Computed values

r2SCAN+rVV10 predicts that OsSbTe in P21/c has a shear modulus of 89 GPa and a Young's modulus of 218 GPa.